formula  symmetry  system  functional  calculated band gap [eV]  experiment
Ni2AsBr  P-4m2  -  r²SCAN  0.00  -
Lu4Ti3O12  R-3, rhombohedral  -  HSE  4.24  -
MgBi2TiO6  R-3, rhombohedral  (0001) in-plane biaxial strain of +1.5%  HSE  3.72  -
CsRb  P4/mmm  -3.6% biaxial strain in the (001) plane, other dimensions held  GGA-PBE  0.00  -
HfSnGe2O8  Cmm2, orthorhombic  (001) in-plane biaxial strain of +0.75%  HSE06@PBE  3.52  -
LiGaS2  P-3m1, trigonal  (0001) in-plane biaxial strain of +1.5%  GGA-PBE  1.51  unstrained LiGaS2 (Pna21): band gap = 4.15 eV
Hf3ZrO8  P-4m2, tetragonal  -  HSE03  5.69  -
Pt3PdGe4  Pm, monoclinic  under uniaxial strain of +2% in the [010] direction, other dimensions fixed  r²SCAN  0.00  -
In2YAl3N6  Cm, monoclinic  (001) in-plane biaxial strain of -0.5%  GGA-PBEsol  1.49  -
Hf4ZrN5  R-3m, rhombohedral  at 3 GPa  rev-vdW-DF2  0.00  -
BaPb2Sn3O9  P4/mmm, tetragonal  under biaxial strain of +3% in the (001) plane, other dimensions fixed  GGA-PBEsol  0.00  -
Si2SSe3  C2, monoclinic  keeping the Ge2SSe3 lattice  WC  2.39  -